Formula, Space group, System, Theory, Average distance from each atom to its closest neighbor [Å], Shortest La–neighbor distance in the first coordination shell [Å], Longest La–X distance (X = first-shell neighbor) [Å]
LaCe2Sn3Bi6, "C2/m, #12", "+3% uniaxial strain along [010], other dimensions held", r2SCAN, 3.386, 3.454, 3.654